DFT results

cubic Sc2IrAl [Fm-3m] | TASK | density of states within about 0.4 eV of the Fermi energy 0.291 states/eV per atom
monoclinic In3AsSb2 [Cm] | vdW-DF-C09 | density of states within about 0.4 eV of the Fermi energy 0.392 states/eV per atom
tetragonal TaSiTe [P4/nmm] | optB88-vdW | density of states within about 0.4 eV of the Fermi energy 0.437 states/eV per atom
cubic V6MoAl [Pm-3] | r2SCAN | density of states within about 0.4 eV of the Fermi energy 1.000 states/eV per atom